Q: What does GGA-PBEsol give for Ti at a Ni site of the [001] Σ5 (210) symmetric tilt grain boundary in C1 (CaF2-type) NiSi2 (area per solute atom of 1.30 nm²) (remark: not checked against measurements)?
A: The segregation energy from its most stable form, off the lattice sites beside an empty Ni site, in bulk NiSi2 (negative if bound) (most stable site) is -1.61 eV.